Relaxed structures from a DFT study of cyclo[C(CHCO)CHCHCHCH] adsorbed on Rh(100)

They can include metastable forms and reference structures, such as a clean host or a free molecule. Learned potentials proposed many of the starting structures, and made any amorphous part.

A slab (C7H5ORh80), relaxed in rev-vdW-DF2 with the first 48 atoms held:
93
Lattice="10.7803 0 0 0 10.7803 0 0 0 22.5" pbc="T T F"
Rh 0 0 6
Rh 2.695 0 6
Rh 5.39 0 6
Rh 8.085 0 6
Rh 0 2.695 6
Rh 2.695 2.695 6
Rh 5.39 2.695 6
Rh 8.085 2.695 6
Rh 0 5.39 6
Rh 2.695 5.39 6
Rh 5.39 5.39 6
Rh 8.085 5.39 6
Rh 0 8.085 6
Rh 2.695 8.085 6
Rh 5.39 8.085 6
Rh 8.085 8.085 6
Rh 1.347 1.347 7.906
Rh 4.043 1.347 7.906
Rh 6.738 1.347 7.906
Rh 9.433 1.347 7.906
Rh 1.347 4.043 7.906
Rh 4.043 4.043 7.906
Rh 6.738 4.043 7.906
Rh 9.433 4.043 7.906
Rh 1.347 6.738 7.906
Rh 4.043 6.738 7.906
Rh 6.738 6.738 7.906
Rh 9.433 6.738 7.906
Rh 1.347 9.433 7.906
Rh 4.043 9.433 7.906
Rh 6.738 9.433 7.906
Rh 9.433 9.433 7.906
Rh 0 0 9.811
Rh 2.695 0 9.811
Rh 5.39 0 9.811
Rh 8.085 0 9.811
Rh 0 2.695 9.811
Rh 2.695 2.695 9.811
Rh 5.39 2.695 9.811
Rh 8.085 2.695 9.811
Rh 0 5.39 9.811
Rh 2.695 5.39 9.811
Rh 5.39 5.39 9.811
Rh 8.085 5.39 9.811
Rh 0 8.085 9.811
Rh 2.695 8.085 9.811
Rh 5.39 8.085 9.811
Rh 8.085 8.085 9.811
Rh 6.742 1.35 11.722
Rh 1.347 1.357 11.721
Rh 4.038 1.367 11.728
Rh 9.432 1.354 11.735
Rh 1.352 4.044 11.734
Rh 1.345 6.734 11.725
Rh 4.031 6.722 11.717
Rh 6.74 6.718 11.736
Rh 9.431 6.742 11.736
Rh 1.35 9.431 11.717
Rh 4.024 9.433 11.7
Rh 6.734 9.423 11.707
Rh 9.445 9.435 11.703
Rh 6.744 4.024 11.785
Rh 4.084 4.057 11.793
Rh 9.402 4.059 11.786
Rh 0.02 8.091 13.547
Rh 2.697 8.09 13.546
Rh 5.358 10.742 13.517
Rh 0.031 10.779 13.533
Rh 2.685 10.776 13.534
Rh 0.008 2.697 13.56
Rh 2.686 2.693 13.562
Rh 0.009 5.398 13.561
Rh 2.686 5.398 13.562
Rh 8.104 5.407 13.638
Rh 5.345 8.074 13.573
Rh 8.163 8.113 13.629
Rh 8.14 10.741 13.596
Rh 5.407 2.609 13.663
Rh 8.074 2.616 13.666
Rh 5.379 5.399 13.652
C 6.631 7.64 15.017
O 6.691 6.346 15.293
C 5.824 0.008 15.534
C 6.029 1.475 15.554
C 7.485 1.724 15.616
C 7.45 8.682 15.622
C 7.152 10.133 15.555
C 8.144 0.41 15.678
H 9.148 0.266 16.084
H 5.339 2.102 16.133
H 4.977 10.326 16.053
H 7.864 2.569 16.204
H 8.215 8.376 16.349

A slab (C7H5ORh80), relaxed in rev-vdW-DF2 with the first 48 atoms held:
93
Lattice="10.7803 0 0 0 10.7803 0 0 0 22.5" pbc="T T F"
Rh 0 0 6
Rh 2.695 0 6
Rh 5.39 0 6
Rh 8.085 0 6
Rh 0 2.695 6
Rh 2.695 2.695 6
Rh 5.39 2.695 6
Rh 8.085 2.695 6
Rh 0 5.39 6
Rh 2.695 5.39 6
Rh 5.39 5.39 6
Rh 8.085 5.39 6
Rh 0 8.085 6
Rh 2.695 8.085 6
Rh 5.39 8.085 6
Rh 8.085 8.085 6
Rh 1.347 1.347 7.906
Rh 4.043 1.347 7.906
Rh 6.738 1.347 7.906
Rh 9.433 1.347 7.906
Rh 1.347 4.043 7.906
Rh 4.043 4.043 7.906
Rh 6.738 4.043 7.906
Rh 9.433 4.043 7.906
Rh 1.347 6.738 7.906
Rh 4.043 6.738 7.906
Rh 6.738 6.738 7.906
Rh 9.433 6.738 7.906
Rh 1.347 9.433 7.906
Rh 4.043 9.433 7.906
Rh 6.738 9.433 7.906
Rh 9.433 9.433 7.906
Rh 0 0 9.811
Rh 2.695 0 9.811
Rh 5.39 0 9.811
Rh 8.085 0 9.811
Rh 0 2.695 9.811
Rh 2.695 2.695 9.811
Rh 5.39 2.695 9.811
Rh 8.085 2.695 9.811
Rh 0 5.39 9.811
Rh 2.695 5.39 9.811
Rh 5.39 5.39 9.811
Rh 8.085 5.39 9.811
Rh 0 8.085 9.811
Rh 2.695 8.085 9.811
Rh 5.39 8.085 9.811
Rh 8.085 8.085 9.811
Rh 1.345 1.343 11.737
Rh 4.04 1.351 11.724
Rh 6.726 1.363 11.716
Rh 9.435 1.367 11.737
Rh 4.047 4.041 11.734
Rh 1.347 6.731 11.735
Rh 4.042 6.728 11.721
Rh 6.733 6.718 11.729
Rh 9.437 6.735 11.721
Rh 1.359 9.431 11.703
Rh 4.045 9.434 11.717
Rh 6.719 9.433 11.7
Rh 9.429 9.442 11.707
Rh 1.317 4.026 11.785
Rh 6.779 4.028 11.793
Rh 9.439 4.061 11.785
Rh 2.726 8.087 13.533
Rh 5.38 8.089 13.534
Rh 8.053 8.123 13.516
Rh 2.715 10.774 13.547
Rh 5.392 10.776 13.546
Rh 8.039 0.01 13.573
Rh 0.019 2.678 13.638
Rh 2.705 2.687 13.561
Rh 5.381 2.687 13.562
Rh 2.703 5.388 13.56
Rh 5.381 5.392 13.562
Rh 0.054 8.124 13.596
Rh 0.078 10.752 13.63
Rh 8.074 2.685 13.653
Rh 8.102 5.476 13.663
Rh 10.768 5.468 13.667
C 9.325 0.441 15.018
O 9.383 1.736 15.295
C 8.517 8.072 15.534
C 10.178 6.357 15.617
C 8.722 6.605 15.555
C 9.845 8.728 15.554
C 10.144 10.179 15.622
C 0.057 7.671 15.678
H 8.031 5.978 16.133
H 1.062 7.815 16.082
H 7.671 8.534 16.054
H 10.558 5.512 16.205
H 0.127 10.485 16.35

A slab (C7H5ORh80), relaxed in rev-vdW-DF2 with the first 48 atoms held:
93
Lattice="10.7803 0 0 0 10.7803 0 0 0 22.5" pbc="T T F"
Rh 0 0 6
Rh 2.695 0 6
Rh 5.39 0 6
Rh 8.085 0 6
Rh 0 2.695 6
Rh 2.695 2.695 6
Rh 5.39 2.695 6
Rh 8.085 2.695 6
Rh 0 5.39 6
Rh 2.695 5.39 6
Rh 5.39 5.39 6
Rh 8.085 5.39 6
Rh 0 8.085 6
Rh 2.695 8.085 6
Rh 5.39 8.085 6
Rh 8.085 8.085 6
Rh 1.347 1.347 7.906
Rh 4.043 1.347 7.906
Rh 6.738 1.347 7.906
Rh 9.433 1.347 7.906
Rh 1.347 4.043 7.906
Rh 4.043 4.043 7.906
Rh 6.738 4.043 7.906
Rh 9.433 4.043 7.906
Rh 1.347 6.738 7.906
Rh 4.043 6.738 7.906
Rh 6.738 6.738 7.906
Rh 9.433 6.738 7.906
Rh 1.347 9.433 7.906
Rh 4.043 9.433 7.906
Rh 6.738 9.433 7.906
Rh 9.433 9.433 7.906
Rh 0 0 9.811
Rh 2.695 0 9.811
Rh 5.39 0 9.811
Rh 8.085 0 9.811
Rh 0 2.695 9.811
Rh 2.695 2.695 9.811
Rh 5.39 2.695 9.811
Rh 8.085 2.695 9.811
Rh 0 5.39 9.811
Rh 2.695 5.39 9.811
Rh 5.39 5.39 9.811
Rh 8.085 5.39 9.811
Rh 0 8.085 9.811
Rh 2.695 8.085 9.811
Rh 5.39 8.085 9.811
Rh 8.085 8.085 9.811
Rh 1.342 1.343 11.731
Rh 4.03 1.345 11.735
Rh 6.743 1.354 11.734
Rh 9.433 1.357 11.743
Rh 1.347 4.04 11.742
Rh 4.04 4.048 11.738
Rh 6.747 4.045 11.736
Rh 1.343 6.737 11.729
Rh 4.04 6.742 11.725
Rh 6.745 6.735 11.735
Rh 9.423 6.726 11.742
Rh 1.344 9.435 11.725
Rh 4.035 9.433 11.721
Rh 6.739 9.433 11.723
Rh 9.432 9.432 11.727
Rh 9.429 4.037 11.76
Rh 2.692 8.089 13.55
Rh 5.381 8.095 13.543
Rh 8.084 8.108 13.548
Rh 5.387 10.749 13.532
Rh 8.085 10.775 13.549
Rh 10.777 -0.001 13.555
Rh 0.023 2.685 13.564
Rh 5.405 2.651 13.606
Rh 8.086 2.688 13.642
Rh 0.018 5.396 13.552
Rh 2.69 5.413 13.55
Rh 5.391 5.401 13.578
Rh 0.001 8.088 13.554
Rh 2.686 10.771 13.555
Rh 2.713 2.707 13.674
Rh 8.096 5.423 13.677
C 4.726 2.56 15.617
C 3.297 2.998 15.56
C 7.265 3.037 15.629
C 5.843 3.463 15.582
C 5.801 4.939 15.595
C 8.065 4.249 15.713
C 7.197 5.396 15.69
H 4.86 1.558 16.041
H 7.553 2.108 16.131
H 9.086 4.262 16.091
H 5.002 5.457 16.137
H 7.462 6.361 16.123
O 2.584 3.382 16.457

A slab (C7H5ORh80), relaxed in rev-vdW-DF2 with the first 48 atoms held:
93
Lattice="10.7803 0 0 0 10.7803 0 0 0 22.5" pbc="T T F"
Rh 0 0 6
Rh 2.695 0 6
Rh 5.39 0 6
Rh 8.085 0 6
Rh 0 2.695 6
Rh 2.695 2.695 6
Rh 5.39 2.695 6
Rh 8.085 2.695 6
Rh 0 5.39 6
Rh 2.695 5.39 6
Rh 5.39 5.39 6
Rh 8.085 5.39 6
Rh 0 8.085 6
Rh 2.695 8.085 6
Rh 5.39 8.085 6
Rh 8.085 8.085 6
Rh 1.347 1.347 7.906
Rh 4.043 1.347 7.906
Rh 6.738 1.347 7.906
Rh 9.433 1.347 7.906
Rh 1.347 4.043 7.906
Rh 4.043 4.043 7.906
Rh 6.738 4.043 7.906
Rh 9.433 4.043 7.906
Rh 1.347 6.738 7.906
Rh 4.043 6.738 7.906
Rh 6.738 6.738 7.906
Rh 9.433 6.738 7.906
Rh 1.347 9.433 7.906
Rh 4.043 9.433 7.906
Rh 6.738 9.433 7.906
Rh 9.433 9.433 7.906
Rh 0 0 9.811
Rh 2.695 0 9.811
Rh 5.39 0 9.811
Rh 8.085 0 9.811
Rh 0 2.695 9.811
Rh 2.695 2.695 9.811
Rh 5.39 2.695 9.811
Rh 8.085 2.695 9.811
Rh 0 5.39 9.811
Rh 2.695 5.39 9.811
Rh 5.39 5.39 9.811
Rh 8.085 5.39 9.811
Rh 0 8.085 9.811
Rh 2.695 8.085 9.811
Rh 5.39 8.085 9.811
Rh 8.085 8.085 9.811
Rh 4.046 1.346 11.736
Rh 9.438 1.347 11.735
Rh 6.739 1.36 11.702
Rh 1.349 4.046 11.734
Rh 4.038 4.04 11.724
Rh 6.736 4.046 11.717
Rh 9.442 4.042 11.721
Rh 4.026 6.727 11.716
Rh 6.737 6.72 11.701
Rh 9.451 6.733 11.729
Rh 4.022 9.435 11.736
Rh 6.728 9.429 11.707
Rh 9.434 9.437 11.722
Rh 1.364 1.316 11.786
Rh 1.361 6.779 11.793
Rh 1.328 9.44 11.785
Rh 5.396 2.716 13.546
Rh 8.083 2.726 13.533
Rh 5.394 5.393 13.546
Rh 8.081 5.38 13.534
Rh 8.045 8.053 13.519
Rh 2.711 0.019 13.639
Rh 5.416 0.079 13.628
Rh 8.044 0.055 13.596
Rh 0.001 2.703 13.56
Rh 2.702 2.705 13.561
Rh 2.702 5.381 13.562
Rh 10.777 5.381 13.562
Rh 5.377 8.04 13.574
Rh 2.702 8.073 13.652
Rh 10.695 8.101 13.662
Rh 10.7 10.768 13.668
C 4.936 9.328 15.015
O 3.64 9.389 15.287
C 8.078 8.522 15.536
C 9.545 8.724 15.554
C 7.425 9.851 15.556
C 5.975 10.149 15.622
C 9.796 10.18 15.615
C 8.483 0.061 15.679
H 8.341 1.066 16.084
H 7.614 7.676 16.054
H 10.172 8.031 16.128
H 10.643 10.557 16.204
H 5.665 0.133 16.348

A slab (C7H5ORh80), relaxed in rev-vdW-DF2 with the first 48 atoms held:
93
Lattice="10.7803 0 0 0 10.7803 0 0 0 22.5" pbc="T T F"
Rh 0 0 6
Rh 2.695 0 6
Rh 5.39 0 6
Rh 8.085 0 6
Rh 0 2.695 6
Rh 2.695 2.695 6
Rh 5.39 2.695 6
Rh 8.085 2.695 6
Rh 0 5.39 6
Rh 2.695 5.39 6
Rh 5.39 5.39 6
Rh 8.085 5.39 6
Rh 0 8.085 6
Rh 2.695 8.085 6
Rh 5.39 8.085 6
Rh 8.085 8.085 6
Rh 1.347 1.347 7.906
Rh 4.043 1.347 7.906
Rh 6.738 1.347 7.906
Rh 9.433 1.347 7.906
Rh 1.347 4.043 7.906
Rh 4.043 4.043 7.906
Rh 6.738 4.043 7.906
Rh 9.433 4.043 7.906
Rh 1.347 6.738 7.906
Rh 4.043 6.738 7.906
Rh 6.738 6.738 7.906
Rh 9.433 6.738 7.906
Rh 1.347 9.433 7.906
Rh 4.043 9.433 7.906
Rh 6.738 9.433 7.906
Rh 9.433 9.433 7.906
Rh 0 0 9.811
Rh 2.695 0 9.811
Rh 5.39 0 9.811
Rh 8.085 0 9.811
Rh 0 2.695 9.811
Rh 2.695 2.695 9.811
Rh 5.39 2.695 9.811
Rh 8.085 2.695 9.811
Rh 0 5.39 9.811
Rh 2.695 5.39 9.811
Rh 5.39 5.39 9.811
Rh 8.085 5.39 9.811
Rh 0 8.085 9.811
Rh 2.695 8.085 9.811
Rh 5.39 8.085 9.811
Rh 8.085 8.085 9.811
Rh 4.03 1.339 11.713
Rh 6.732 1.343 11.727
Rh 1.331 1.363 11.747
Rh 9.428 1.363 11.748
Rh 1.347 4.038 11.748
Rh 4.041 4.04 11.734
Rh 9.441 4.036 11.739
Rh 1.363 6.745 11.723
Rh 4.064 6.723 11.745
Rh 6.735 6.73 11.748
Rh 9.445 6.743 11.721
Rh 1.348 9.441 11.723
Rh 4.041 9.43 11.718
Rh 6.734 9.43 11.722
Rh 9.436 9.444 11.722
Rh 6.74 4.049 11.751
Rh 2.719 2.684 13.55
Rh 2.706 5.404 13.541
Rh 0.006 8.105 13.541
Rh 2.696 8.095 13.55
Rh 8.089 8.099 13.544
Rh 5.378 10.777 13.545
Rh 8.078 10.753 13.539
Rh 2.694 0 13.552
Rh 5.361 2.67 13.643
Rh 0.022 5.417 13.593
Rh 8.151 5.413 13.586
Rh 5.365 5.452 13.65
Rh 5.39 8.108 13.555
Rh 10.778 10.771 13.552
Rh 0.029 2.683 13.7
Rh 8.091 2.667 13.66
C 6.126 3.455 15.258
C 8.605 3.447 15.646
O 5.823 4.626 15.611
C 8.8 4.913 15.571
C 10.258 5.141 15.629
C 7.351 2.744 15.668
C 9.928 2.808 15.735
C 0.137 3.844 15.725
H 7.266 1.733 16.07
H 1.163 3.724 16.072
H 8.118 5.573 16.12
H 10.67 6.026 16.123
H 10.072 1.809 16.151
